Computed values

r2SCAN ΔSCF on r2SCAN+rVV10 geometries run on Al2O3 (amorphous, 7.2 surface F per nm²), surface Al atom (bonded to F and 4 O, and to F of the adsorbate; 1.8 Å below the adsorbate-free surface's top heavy atom) beside intact adsorbed MoF6, coverage 0.90 per nm² (remark: its lab check passed, but had no case like this; one small patch, and a learned potential made the glass; the surface is metastable, as it has a lower form; at best metastable, as a reacted form is lower) finished: Al 2p3/2 core-level shift with respect to the substrate line = 0.85 eV, initial-state term of ΔE_B(Al 2p3/2) relative to the substrate line = 0.70 eV, final-state (screening) contribution to the Al 2p3/2 binding energy shift from the substrate line = 0.15 eV
ωB97M-V//ωB97X-D3(BJ) run on gas-phase reaction MoOF4 + SiH(NH2)3 → MoH(O)F3 + SiF(NH2)3, second reactant: a molecular model of a hydride on nitride; surface modeled: silicon nitride (remark: not checked against measurements) finished: molar reaction enthalpy Δ_rH at T = 298 K = -60.6 kJ mol⁻¹, Gibbs free energy of reaction at 100 °C and 1 bar = -66.2 kJ mol⁻¹, Gibbs free energy of reaction at 200 °C and 1 bar = -67.9 kJ mol⁻¹, Gibbs free energy of reaction at 300 °C and 1 bar = -69.5 kJ mol⁻¹, Gibbs free energy of reaction at 400 °C and 1 bar = -71.2 kJ mol⁻¹
r2SCAN+rVV10 run on H2O adsorbed on bare CoSi2(111), ending in a Si-Co-Si trilayer, coverage 0.91 per nm², intact finished: surface deformation energy = 0.04 eV, molecular deformation energy on adsorption = 0.02 eV, interaction energy between the distorted adsorbate and distorted surface = -0.59 eV, nonlocal dispersion contribution to the adsorption energy = -0.13 eV, ZPE change on adsorption = 0.08 eV, highest-frequency harmonic mode of the adsorbate = 3640 cm⁻¹
r2SCAN ΔSCF run on amorphous oxide with a metal composition of In:Ga:Zn = 3:1:1, O atom (neighbours In at 2.01 Å (which has 5 O), In at 2.06 Å (5 O), In at 2.08 Å (6 O); 2.86 Å from the defect) at an O vacancy holding one H (charge +1; as H on metal; the missing O was bonded to 3 In; nearest metals In at 2.0 Å, In at 2.1 Å, In at 2.2 Å, In at 3.2 Å and Ga at 3.6 Å) (remark: not checked against measurements; a learned potential made the glass; without the cell's charged background, about 0.2 eV higher per unit of positive charge) finished: O 1s XPS binding energy shift vs. the mean over O atoms in the defect-free film = -0.34 eV
rev-vdW-DF2//r2SCAN+rVV10 run on BCl3 on mono-H-terminated Ge(100)-(2×1), both dimer atoms carrying one H each, coverage 0.78 per nm², intact (remark: not checked against measurements) finished: E_slab+ads − E_slab − E_ads,free = -0.29 eV
r2SCAN+rVV10 run on Pca2_1 Hf0.5Zr0.5O2 (110) slab in vacuum (8 cation layers), polar axis c, Hf and Zr in alternate planes, at -1.5% biaxial strain, bare (remark: not checked against measurements; the k-mesh can miss a band edge) finished: bulk-referenced electron affinity (average of the two surfaces) = 1.52 eV
harmonic transition-state theory on rev-vdW-DF2 run on the reaction cyclo[CH(SiH2)CHCHCHCH]* → (Cp)* + SiH2* on Sc/Si-terminated ScSi(010) (axes c < a < b) (remark: this method missed its lab check on barriers; the program warned about an electronic state) finished: log₁₀ of the forward rate constant k_f (s⁻¹) at 200 °C = 10.2, log₁₀ of the forward rate constant k_f (s⁻¹) at 300 °C = 10.7, log₁₀ of the forward rate constant k_f (s⁻¹) at 400 °C = 11.0, log10(k_rev/s⁻¹) at 300 °C, per site at unit coverages = 2.5
hybrid DFT (HSE06) run on m-HfO2, tantalum at an interstitial site, charge 0, spin 1/2, about C1 symmetry, nucleus: O with 4 Hf at 2.13 to 2.31 Å and 1 Ta at 2.19 Å, 2.19 Å from the atom with the most spin finished: oxygen-17 hyperfine interaction tensor eigenvalue closest to zero = -16.1 MHz, ¹⁷O HFC principal value A_ii (second largest in magnitude) = -17.1 MHz, largest-magnitude principal value of the ¹⁷O hyperfine tensor = -20.1 MHz, core contribution to the ¹⁷O Fermi contact term = -0.02 MHz
LDA on r2SCAN geometries run on ZnO (space group No. 186), glide on (0001) with slip vector 1/3[1-100], in the glide set, under 3% tensile strain along the plane's normal, counting the work against that constant stress (remark: not checked against measurements) finished: unstable stacking fault energy γ_usf with relaxation only normal to the slip plane = 909 mJ/m², generalized stacking fault energy (GSFE) at the end of the slip path, relaxed only normal to the fault plane = 43.4 mJ/m²
r2SCAN+rVV10//PBE0-D3(BJ) run on the gas-phase reaction Al(CH3CH(CH2)CH3)Cl2 → Al(CH3CHCH2)Cl2 + CH3 (remark: not checked against measurements) finished: enthalpy change for the reaction at 298 K = 291.7 kJ mol⁻¹
PBE0-D3(BJ) run on gas-phase reaction CH2F2 → CH2F + F finished: length of the C-F bond to the dissociating ligand before dissociation = 1.352 Å, total Wiberg-Mayer bond index to the leaving ligand = 0.90, relaxed force constant of the breaking bond = 547 N/m, Bader fragment charge of the leaving ligand before dissociation = -0.66 e, electronic dissociation energy to frozen fragments = 518 kJ mol⁻¹
RPBE run on Si (space group No. 227), ordered alloy with Sn substituting for 1 of 16 Si atoms, neutral Si15Sn cell of symmetry F-43m, in tension along [111], other stresses relaxed finished: σ_true (tension, ε = 1%) = 1.58 GPa, σ_true (tension, ε = 2.5%) = 3.88 GPa, σ_true (tension, ε = 5%) = 7.43 GPa, σ_true (tension, ε = 7.5%) = 10.5 GPa, σ_true (tension, ε = 10%) = 13.1 GPa, σ_true (tension, ε = 12.5%) = 15.0 GPa
DFT (r2SCAN) run on ZnO (P63mc) with Sb on 6.25% of the Zn sites (2.6×10²¹ cm⁻³), periodic array of neutral dopants, at the undoped r2SCAN lattice, site symmetry 1, no spin-orbit coupling (remark: not checked against measurements; another form is close in energy, and other methods may prefer it) finished: electron–dopant coupling strength (RMS matrix element × cell volume, Δk = 0.60 Å⁻¹, 1.05 eV from the CB edge) = 180 eV Å³
optB88-vdW//PBE0-D3(BJ) run on gas-phase reaction CHCCHCCCHCHO → CHCCHCCCHCO + H (remark: not checked against measurements) finished: enthalpy change for the reaction at 298 K = 309.0 kJ mol⁻¹
PBE0-D3(BJ)//ωB97X-D3(BJ) run on gas-phase dissociation GaF3(NHMe2) → GaF3 + HNMe2 (remark: not checked against measurements) finished: bond dissociation energy D_0 = 1.80 eV
PBE0-D3(BJ)//ωB97X-D3(BJ) run on gas-phase dissociative ionization e⁻ + InMe(NH2) → In(NH2) + CH3⁺ + 2 e⁻ (remark: not checked against measurements) finished: thermodynamic energy threshold E_thr at 0 K = 10.81 eV
r2SCAN+rVV10 run on tetragonal ZrO2 in P42/nmc with Sn at 3.12% of the cation sites and uncompensated O vacancies at 3.12% of the O sites, stress-free, one quasi-random Zr31SnO62 cell finished: CN_eff(Sn) = 3.7, mean bond length of tin atoms = 2.331 Å, CN_eff(Zr) = 6.5, mean bond length of zirconium atoms = 2.147 Å, CN_eff(O) = 3.3, mean bond length of oxygen atoms = 2.150 Å
r2SCAN+rVV10 run on (NH2 + H)/AlN(10-10) at full coverage (one NH2 atop each surface Al, one H atop each surface N), band of the Al-N stretch of NH2 bonded to Al and Hf (mixed with the motion of the slab's own bonds; one mode per cell) at the reacting site after the step N-H* + Hf(NMe2)4 → N-Hf(NMe2)3* + HNMe2, 0.9 nm² cell (remark: noisy force constants; the product may have lower forms) finished: Cartesian spring constant between the bonded atoms along the internuclear axis = 11.9 eV/Å², share of the assigned vibration in the band = 59 %
HSE06 on r2SCAN geometries run on amorphous oxide with a metal composition of In:Ga:Zn = 2:1:1, O atom (bonded to 4 In; 2.90 Å from the defect) at an O vacancy holding one H (charge +1; as H on metal; the missing O was bonded to 2 In and 2 Zn; nearest metals Zn at 2.0 Å, In at 2.2 Å, In at 2.2 Å, Zn at 2.5 Å and Zn at 3.5 Å) (remark: such values missed their lab check; a learned potential made the glass) finished: ¹⁷O quadrupolar coupling constant C_Q = 2.12 MHz
r2SCAN on HSE06 geometries run on InGaZnO4 (space group P2/m), W on In's site next to a vacancy of Ga, Ga and Zn ordered in rows, charge +1, spin 1/2, on the In site with 6 O at a mean 2.19 Å, about C1 symmetry, nucleus: O with 2 Ga at 1.88 to 1.91 Å and 1 Zn at 2.00 Å, 2.59 Å from the atom with the most spin (remark: not fully relaxed) finished: nuclear quadrupole coupling constant of ¹⁷O = 4.70 MHz, Voronoi atomic spin population ρ = 0.043 electrons
scalar-relativistic MP2 run on isolated neutral Y–Re atom pair, lowest electronic state found, head-on collision, by centre-of-mass energy (remark: not checked against measurements; lacks spin-orbit coupling, which matters here; far from CCSD(T), as second order isn't enough) finished: distance of closest approach r_0 at E = 1 eV = 1.770 Å, distance of closest approach r_0 at E = 3 eV = 1.700 Å, distance of closest approach r_0 at E = 10 eV = 1.568 Å
r2SCAN+rVV10 run on antipolar orthorhombic (Pbca) HfO2 with Si on 6.25% of the cation sites, clamped to the polar phase's (001) plane at 0% biaxial strain, in its own lowest orientation, one quasi-random Hf30Si2O64 cell (remark: not checked against measurements) finished: smallest pseudocubic lattice constant = 4.988 Å, length of the middle pseudocubic axis = 5.006 Å, pseudocubic long-axis length = 5.270 Å
r2SCAN + T-matrix and Boltzmann transport run on zinc blende BP, antimony at the boron position, neutral, 1e20 defects/cm³ (remark: this method missed its lab check; rough, as its electronic state depends on the k-points) finished: mean phonon-defect scattering rate at 1.5 THz (mass perturbation only) = 0.54 ns⁻¹, mean phonon-defect scattering rate at 2 THz (mass perturbation only) = 2.1 ns⁻¹, mean phonon-defect scattering rate at 3 THz (mass perturbation only) = 22 ns⁻¹, mean phonon-defect scattering rate at 4 THz (mass perturbation only) = 310 ns⁻¹, mean phonon-defect scattering rate at 6 THz (mass perturbation only) = 120 ns⁻¹, mean phonon-defect scattering rate at 8 THz (mass perturbation only) = 75 ns⁻¹
PBE0-D3(BJ)/SMD//B3LYP-D4 run on aqueous cleavage of the Sn-O bond of Sn(CH3)(OH)2-OSn(OH)2CH3 (a cluster model of a tin-oxo resist) by HF2⁻, 3 further explicit waters, etchant at 1 mol/L, a path on which the metal first binds the new group (remark: this method missed its lab check; in ωB97M-V/SMD it lies below a neighboring minimum, so is no barrier from that side; includes the metal's uptake of water; the metal may hold too few waters; forms with a further bridge, which can be much lower, were left out) finished: ΔG at 25 °C from the separated reactants to the first transition state (Sn–F bond formation with hydrogen transfer) = 11.5 kJ mol⁻¹